Task: estimate the DFT-PBE result for CaAl₂HfO₆ [Imm2] (external pressure of 4 GPa).
Answer: distance from Ca to its farthest first-shell neighbor 2.382 Å and relative volume variation -2.254 %

Q: What does DFT-PBEsol give for CaZn₂NSb [Pmmm]?
A: The distance from Ca to its farthest first-shell neighbor is 2.467 Å.

Task: estimate the DFT-PBEsol result for CaCl2-type CaBr2 [Pnnm] (-1% uniaxial strain along [010]).
Answer: distance from Ca to its farthest first-shell neighbor 2.885 Å and mean ε_trans 0.419 %

Q: What does DFT-PBEsol give for calcium ruthenium trioxide [Pnma]?
A: The distance from Ca to its farthest first-shell neighbor is 2.651 Å.